First-principles data

crystal; symmetry; method; result
orthorhombic Ga5Ru6Ti; No. 65; r²SCAN; "real part of the dielectric function at 633 nm 7.2; ε2 at 633 nm 10"
Sc2NiAl4Si2; I4/mmm; r²SCAN; electronic DOS at the Fermi energy 0.32 per eV per atom
orthorhombic InCuNi2; No. 59; r²SCAN; electronic DOS at the Fermi energy 0.44 per eV per atom
orthorhombic Cm(CN2)F; No. 63; r²SCAN; "effective mass of holes in the b direction 0.78 m0; hole eff. mass (c direction) 1.1 m0; effective mass of holes in the a direction 3.5 m0"
monoclinic CoLiFr2F6; No. 12; r2SCAN+U shifted to the HSE06 gap; "refractive index in the long-wavelength limit 1.59; optical permittivity ε_opt 2.51; refractive index at a wavelength of 589 nm 1.60; birefringence Δn at long wavelengths 0.032; birefringence at 589 nm 0.036; Abbe's number 46"
tetragonal Al2Pt2Pd; No. 127; r²SCAN; "CIELAB lightness 78; CIE 1976 a* coordinate 0.00; color parameter b* 2; chroma in the CIE L*a*b* colour space 2"
tetragonal Ga5Ag3Sr2; No. 115; r²SCAN; "first-neighbor distance r(Ag–Ga) 2.57 Å; distance between nearest gallium atoms 2.63 Å; distance between nearest silver atoms 2.72 Å; first-neighbor distance r(Sr–Ga) 3.38 Å"
monoclinic Pd2NiNa2O6; No. 12; r2SCAN+U; "first-neighbor distance r(Pd–O) 2.01 Å; first-neighbor distance r(Ni–O) 2.04 Å; first-neighbor distance r(Na–O) 2.38 Å"